Simulation summary

Crystal & Space group & Method & Remark & Mixing energy relative to CaRhN and MgRhN in the P4/mmm structure [meV/atom] \\
\hline
CaMgRh2N2 & P4/mmm & hybrid DFT (HSE06) & doubtful: the cell and its end members may not have kept one structure & 94.99 \\